Calculated properties

At the r²SCAN+U level, LiPuO3 (space group Pnma) shows a local magnetic moment on Pu of 2.77 μ_B.